Simulation summary

r²SCAN gives ZrTiNi₄Si₄ (space group #65) a mean Ti–neighbor distance (16 nearest neighbors) of 2.946 Å.